Computed values

- a shorted capacitor of tetragonal (P4mm) BaTiO3 (001) between RuO2-ended SrRuO3(001) electrodes, 17 cation planes thick, ending in BaO, cubic perovskite SrRuO3 strained to fit the film, abrupt single-domain model, with La in place of all the outermost cations at its top interface, polarized away from the top interface, reached by spontaneous reversal from the opposite polarity, at the interface that the polarization points away from: r²SCAN+rVV10 (remark: not checked against measurements) areal density of contacts between oxygen in the film and ruthenium in the electrode 6.4 per nm², shortest contact distance between film O and electrode Ru atoms 2.00 angstrom, average O(film)–Ru(electrode) contact distance 2.00 angstrom, areal density of contacts between lanthanum in the film and oxygen in the electrode 25.4 per nm², shortest contact distance between film La and electrode O atoms 2.61 angstrom, average La(film)–O(electrode) contact distance 2.61 angstrom
- a shorted capacitor of polar (Pca21) Hf0.5Zr0.5O2 (111) between Ru(0001) electrodes, 6 cation planes thick, ordered alloy, hcp Ru strained to fit the film, abrupt single-domain model, polarization counted from cubic fluorite, with La in place of all the outermost cations and 1/2 O removed for each outermost cation at its top interface, polarized toward the top interface, at the interface that the polarization points away from: r²SCAN+rVV10 (remark: not checked against measurements) areal density of contacts between oxygen in the film and ruthenium in the electrode 11.0 per nm², shortest contact distance between film O and electrode Ru atoms 1.98 angstrom, average O(film)–Ru(electrode) contact distance 2.18 angstrom, areal density of contacts between zirconium in the film and ruthenium in the electrode 17.7 per nm², shortest contact distance between film Zr and electrode Ru atoms 2.97 angstrom, average Zr(film)–Ru(electrode) contact distance 3.45 angstrom
- tetragonal (P4mm) PbTiO₃(001) sandwiched between RuO₂-terminated SrRuO₃(001) electrodes under short-circuit conditions, 17 cation planes thick, ending in PbO, cubic perovskite SrRuO3 strained to fit the film, abrupt single-domain model, with Ba in place of all the outermost cations at its top interface, polarized away from the top interface, at the interface that the polarization points away from: r²SCAN+rVV10 (remark: not checked against measurements) areal density of contacts between oxygen in the film and ruthenium in the electrode 6.6 per nm², shortest contact distance between film O and electrode Ru atoms 1.94 angstrom, average O(film)–Ru(electrode) contact distance 1.94 angstrom, areal density of contacts between barium in the film and oxygen in the electrode 26.6 per nm², shortest contact distance between film Ba and electrode O atoms 3.00 angstrom, average Ba(film)–O(electrode) contact distance 3.00 angstrom
- a shorted capacitor of tetragonal (P4mm) BaTiO3 (001) between Ru-ended RuAl(001) electrodes, 17 cation planes thick, ending in TiO2, CsCl-type RuAl strained to fit the film, abrupt single-domain model, at the interface that the polarization points toward: r²SCAN+rVV10 (remark: not checked against measurements; the electrode is strained by up to 5.9%) areal density of contacts between oxygen in the film and ruthenium in the electrode 12.7 per nm², shortest contact distance between film O and electrode Ru atoms 2.05 angstrom, average O(film)–Ru(electrode) contact distance 2.05 angstrom, areal density of contacts between titanium in the film and ruthenium in the electrode 25.4 per nm², shortest contact distance between film Ti and electrode Ru atoms 2.77 angstrom, average Ti(film)–Ru(electrode) contact distance 2.77 angstrom
- short-circuited Ru(0001)/ZrO₂(111)/Ru(0001) capacitor with a polar Pca2_1 film, 6 cation planes thick, hcp Ru strained to fit the film, abrupt single-domain model, polarization counted from cubic fluorite, at the interface that the polarization points away from: r²SCAN+rVV10 (remark: not checked against measurements) areal density of contacts between oxygen in the film and ruthenium in the electrode 10.9 per nm², shortest contact distance between film O and electrode Ru atoms 1.98 angstrom, average O(film)–Ru(electrode) contact distance 2.17 angstrom, areal density of contacts between zirconium in the film and ruthenium in the electrode 32.8 per nm², shortest contact distance between film Zr and electrode Ru atoms 2.96 angstrom, average Zr(film)–Ru(electrode) contact distance 3.44 angstrom